r²SCAN on r²SCAN+rVV10 geometries gives the reaction Si-CH3 + H2O → Si-OH + CH4 of one molecule with one Si-CH3 bond in p-OSG (SiCOH) with 2 CH3 per 3 Si (cell composition Si27C18O45H54) (scissile bond of 1.83 Å chosen to give a low-energy transition structure, attacked Si center bearing 3 O and 1 C, departing C bearing 3 H and 1 Si, angled 110°, 110° and 112° from that bond) (remark: barely checked against measurements; the glass is a bond-switching model; probably about 0.2 eV too low, to judge by coupled cluster on molecules) a reaction barrier measured from the free molecule and the empty glass of 1.73 eV and a ΔE‡ relative to the molecule's lowest minimum beside the bond of 2.00 eV.